Calculated properties

According to r2SCAN meta-GGA, the interstitially C-doped (011) twin boundary of C54-TiSi2 (areal solute density 3.53 atoms/nm², lattice parameters ordered a < b < c) has a shortest C-Si contact of 1.92 Å, a Bader charge of the C solute of -2.68 e and a segregation-induced normal expansion of the grain boundary, relative to the undecorated boundary of 0.10 Å.
At the r2SCAN meta-GGA level, the C interstitial at the 61.9° Σ17 (1 -5 5)/(-7 -1 1) asymmetric GB of CaF2-type CoSi2 (107 sites prescreened with a machine-learned potential, this one at rank 56 from the most stable, 0.99 solute atoms per square nanometre) (remark: may depend on the cell's size) shows a shortest C-Si contact of 1.80 Å and a Voronoi volume of the C solute of 9.6 Å³.